Calculated properties

gaseous HfH by ωB97M-V//PBE0-D3(BJ) (remark: spin-orbit coupling is treated only roughly) -> ground-state multiplicity 2